Calculated properties

With r2SCAN, we obtain for Y on Al's site next to a vacancy of O in alpha-Al2O3 [R-3c] (net spin 0 μB at charge +2 and 1 μB at charge +1, in a metastable form at charge +1) (remark: such values missed their lab check) a relaxation energy (charge +2, from the geometry of charge +1) of 1.42 eV, a Huang Rhys factor (charge +2, from the geometry of charge +1) of 22, an effective phonon energy (charge +2, along the +2/+1 configuration coordinate) of 57 meV, a relaxation energy (charge +1, from the geometry of charge +2) of 1.43 eV, a Huang Rhys factor (charge +1, from the geometry of charge +2) of 21 and an effective phonon energy (charge +1, along the +2/+1 configuration coordinate) of 58 meV.
With RPBE//r²SCAN+rVV10, we obtain for the etch step (*NH)(*O)SiF2 + H2O(g) → (*NH)SiF2(OH) + *OH (H2O breaking the Si-O back bond; once the site has reacted with 1 HF) on amorphous Si2N2O with 1.7 NH2, 3.4 OH and 3.4 NH per nm² (at the Si that starts bonded to F at 1.58, F at 1.60, O at 1.62 and N at 1.68 Å, whose 1.62 Å bond breaks, 1.18 nm² cell) (remark: not checked against measurements; one patch of a glass that a learned potential made; one site of one small amorphous model; the surface is metastable, as it has a lower form) an adsorption energy before reaction (negative if bound) of -0.25 eV.
Calculations on the etch step (*Ge)2(*SiH)Ge• + CF3I(g) → (*Ge)2(*SiH)GeI + CF3(g) (the dangling bond taking I from CF3I) on hydrogen-passivated Si0.5Ge0.5(100)-2×1 surface with a single H bonded to every dimer atom (in-plane cell area of 1.22 nm²) with r²SCAN+rVV10 (remark: one random arrangement of the alloy) yield a zero-point correction to the adsorption energy before reaction of 0.01 eV and a zero-point correction to the reaction energy (from the separated reactants to the separated products) of -0.03 eV.
With r2SCAN, we obtain for ScN [Fm-3m] (in tension along [111], other stresses relaxed) (remark: past the first instability in r2SCAN) a transverse strain (along [1-10], at 40% tensile strain) of -0.1 %, a transverse strain (along [1-10], at 42.5% tensile strain) of 0.1 % and a transverse strain (along [1-10], at 45% tensile strain) of -0.1 %.
Calculations on the product complex of the gas-phase silylation MnCp2 + SiH4 → Mn(SiH3)Cp + CpH (sextet) with ωB97X-D3(BJ) (remark: a ground state's spin is unsure) yield an entropy at 298 K and 1 bar relative to the separated reactants of -110.8 J/(mol K).
With HSE06 on r²SCAN geometries, we obtain for an O atom (bonded to 2 In and 1 Zn; 2.90 Å from the defect) at an O vacancy (charge 0; the missing O was bonded to 3 In and 1 Zn; nearest metals Zn at 1.7 Å, In at 2.0 Å, In at 2.2 Å, In at 2.8 Å and Zn at 3.0 Å) in amorphous In-Ga-Zn oxide (In:Ga:Zn = 5:1:3) (remark: such values missed their lab check; a learned potential made the glass; it may ionize in a larger cell) a quadrupole coupling C_Q of ¹⁷O of 4.89 MHz.
With r²SCAN+rVV10//rev-vdW-DF2, we obtain for the elementary step *SiClCH3 → *SiCH3 + *Cl on the Ni/Si-terminated (010) facet of NiSi in the cell setting with b < a < c (remark: not checked against measurements) a reaction energy (each species adsorbed separately) of -0.24 eV.
Calculations on a palladium atom occupying an aluminum lattice site (Pd_Al) in AlGaSb2 [P-4m2, no. 115] (ordered alloy) with r²SCAN+rVV10 yield a Bader charge of the Pd atom (defect charge 0) of -0.44 e, a Bader charge of the Pd atom (defect charge -1) of -0.44 e and a Bader charge of the Pd atom (defect charge -2) of -0.51 e.
Calculations on Ar migration by the interstitial mechanism in WN [Pm-3m] (at rest Ar takes a site of N and pushes that atom out, at the highest saddle for diffusion in three dimensions, Ar next to 6 N and 5 W, host N displaced off the lattice sites) with r2SCAN yield a Bader charge of Ar of -0.14 e and a Bader volume of Ar of 11.9 Å³.
With r²SCAN+rVV10, we obtain for MoO2Cl2 adsorbed on GaAs(100)-(2×2), ending in As-S pairs (coverage 0.78 per nm², intact) (remark: not checked against measurements) an adsorption energy (negative if bound) of -0.77 eV.
Calculations on a W atom (bonded to 6 F, and to O of the surface) of intact adsorbed WF6 on OH/H-terminated AlN(10-10) (one OH on each top-layer Al, one H on each top-layer N) (surface concentration Γ = 1.08 nm⁻²) with PBEsol ΔSCF on r²SCAN+rVV10 geometries (remark: its lab check passed, but had no case like this; the surface is metastable, as it has a lower form; partly dissociated, with a bond stretched by over 18%; its calibration, in a metal, may not carry over; at best metastable, as a reacted form is lower; a bond of the surface opens; less sure, as electrons probably drifted into a level that the hole pulls down; functionals disagree widely; less sure for a transition metal in a compound) yield a core-level W 4f7/2 binding energy (from the vacuum level of the adsorbate-free surface, calibrated to one measured line) of 41.70 eV.
Calculations on a Ga atom (bonded to 3 C, and to O of the surface) of intact adsorbed GaMe3 on clean (001) face of HfO2 in the monoclinic phase (surface concentration Γ = 0.95 nm⁻²) with r²SCAN ΔSCF on r²SCAN+rVV10 geometries (remark: its lab check passed, but had no case like this; the surface is metastable, as it has a lower form; its calibration, in a metal, may not carry over) yield a core-level Ga 2p3/2 binding energy (from the vacuum level of the adsorbate-free surface, calibrated to one measured line) of 1122.12 eV.
With PBEsol ΔSCF on r²SCAN+rVV10 geometries, we obtain for an F atom (bonded to Ge of the surface; 0.1 Å above the adsorbate-free surface's top heavy atom) of reacted ClF3 (split into ClF (on H) and 2 × F (on Ge)) on germanium (100) surface in the 2×1 reconstruction with one hydrogen atom bonded to each dimer atom (surface concentration Γ = 0.78 nm⁻²) (remark: other products may be lower) a core-level F 1s binding energy (from the vacuum level of the adsorbate-free surface, calibrated to one measured line) of 688.65 eV.
With PBEsol, we obtain for AlN with dual cation substitution by Zn (16.7%) and Si (16.7%) in the layered-hexagonal (h-BN-type) phase, layers held planar (in-plane lattice fixed to that of wurtzite (0001) at +3% biaxial strain, one Al32Zn8Si8N48 special quasirandom structure) (remark: not checked against measurements) a lattice constant a of 3.198 Å and a lattice constant c of 4.358 Å.
With BEEF-vdW on rescaled rev-vdW-DF2 geometries, we obtain for a single scandium solute atom on a substitutional site 2.5 Å below the (110) surface of copper (remark: the same calculation in rev-vdW-DF2 missed its lab check on pure metals) a substitution energy (Sc taken from solid Sc, Cu returned to solid Cu) of -0.45 eV and a segregation energy (from the like site 3.7 Å deep, negative if this site is favored) of -0.27 eV.
With RPBE on rescaled r²SCAN geometries, we obtain for an interstitial bromine atom (Br_i) in TiSi [Pnma, no. 62] (Br_Si plus the kicked-out Si atom, p_Br2 = 1 bar, competing compounds not considered) (remark: not checked against measurements; the lowest interstitial has a host atom off its site, which may take a high barrier to reach; in the undisturbed crystal it would dissolve less, bind to vacancies more strongly and perhaps move faster; the small cell strains the interstitial, raising its energy) a log10 of the solubility in Br atoms per host atom (100 °C) of -92.7, a log10 of the solubility in Br atoms per host atom (400 °C) of -53.5 and a log10 of the solubility in Br atoms per host atom (800 °C) of -35.3.
Calculations on MoSi2 [I4/mmm, no. 139] (Mo excess of 0.2 at.%) with RPBE + transition-state theory with r²SCAN vibrations (remark: the same calculation in r2SCAN missed its lab check on diffusion in compounds; may not be converged with the cell's size; a lower path may exist) yield a Arrhenius activation energy at 300 °C of the net-transport (not tracer) diffusivity of whole formula units (in the basal plane) of 1.27 eV, a log10 of the net-transport (not tracer) diffusivity of whole formula units in cm²/s at 100 °C (in the basal plane) of -21.2, a log10 of the net-transport (not tracer) diffusivity of whole formula units in cm²/s at 300 °C (in the basal plane) of -15.0 and a log10 of the net-transport (not tracer) diffusivity of whole formula units in cm²/s at 400 °C (in the basal plane) of -13.4.
With RPBE on r²SCAN+rVV10 geometries, we obtain for a shorted capacitor of wurtzite Al0.86B0.14N (0001) between Ta-ended TaN(111) electrodes (8 cation planes thick, ordered alloy with zigzag chains of the rarer cation, rock-salt TaN strained to fit the film, single domain) (remark: the same calculation in HSE06 missed its lab check; an interface reacted) an electron barrier (interface that the polarization points away from) of 1.85 eV, an electron barrier (interface that the polarization points toward) of 1.95 eV, a hole barrier (interface that the polarization points away from) of 2.68 eV and a hole barrier (interface that the polarization points toward) of 2.58 eV.
With HSE06, we obtain for H_i near the SiO2/Si0.5Ge0.5(001) interface, Si0.5Ge0.5 coherently strained to Si (in Si0.5Ge0.5, 4.0 Å from interface 2, bonds to 2 Si in charge state +1, to 1 Si in charge state -1) (remark: one site in one model; its depth differs with its charge; this method missed its lab check) a transition level above valence band of Si0.5Ge0.5 (+1/-1) of 0.35 eV, a transition level below conduction band of Si0.5Ge0.5 (+1/-1) of 0.39 eV, a transition level above valence band of amorphous SiO2 (+1/-1) of 5.04 eV and a transition level below conduction band of amorphous SiO2 (+1/-1) of 2.43 eV.
Calculations on a boron atom occupying a beryllium lattice site (B_Be) in wurtzite BeO (total spin moment of 1 μB in the -2 charge state and 0 μB in the -3 charge state, with a metastable structure in the -3 charge state) with DD-r²SCAN (remark: it has rearranged away from the named sites; one charge is never the lowest (negative U)) yield a mass-weighted displacement ΔQ between the charge states (-2/-3) of 3.49 amu^½ Å and a largest displacement of an atom between the charge states (-2/-3) of 0.43 Å.
With PBE0-D3(BJ)/SMD//B3LYP-D4 with no outer waters, we obtain for the ligand substitution [Sn(C2H8NO)(OH)(H2O)3]²⁺ + C2H7NO ⇄ [Sn(C2H8NO)2(OH)2]²⁺ + 2 H2O in aqueous medium (ligand, in any protonation state: ethanolamine) (remark: the same calculation in ωB97M-V/SMD missed its lab check; the method's mean absolute error on like measurements is 10.0 log units) a log10 of the binding constant at 25 °C of 7.6.
Calculations on the recoil ejection of Rh from the surface of bare Rh(111) (kick along the outward normal to the Rh atom, which has 9 Rh-Rh bonds to the surface and is outermost, 0.75 nm² cell at 0 K, one trajectory after a recoil of 7.48 eV) with r²SCAN molecular dynamics yield a magnetic moment within the Rh's atomic spheres (at 145.73 fs) of 2.08 μB, a magnetic moment within the Rh's atomic spheres (at 187.73 fs) of 2.18 μB and a magnetic moment within the Rh's atomic spheres (at 241.73 fs) of 2.23 μB.
Calculations on an In atom (bonded to 6 O; to 5 O without the defect; 2.66 Å from the defect) at an O vacancy (charge 0; the missing O was bonded to 1 In and 2 Ga; nearest metals Ga at 1.5 Å, Ga at 1.7 Å, In at 2.7 Å, Ga at 3.3 Å and Zn at 3.6 Å) in amorphous In-Ga-Zn oxide (In:Ga:Zn = 3:2:1) with r2SCAN (remark: such values missed their lab check, which had only other elements; a learned potential made the glass) yield a quadrupole coupling C_Q of ¹¹⁵In of 229 MHz and a field-gradient asymmetry η of 0.33.
With B3LYP-D4/C-PCM, we obtain for the third intermediate in the aqueous cleavage of the Si-N bond of Si(NH2)(OH)2-NH2 (a cluster model of silicon nitride) by HF with H3PO4 (3 further explicit waters, etchant at 1 mol/L, its parts already together, associative path; at this point: adduct) a Si-N distance (bond to the leaving group) of 1.945 Å, a Si-F distance (new bond) of 1.635 Å and an angle between the new bond and the bond to the leaving group of 87 degrees.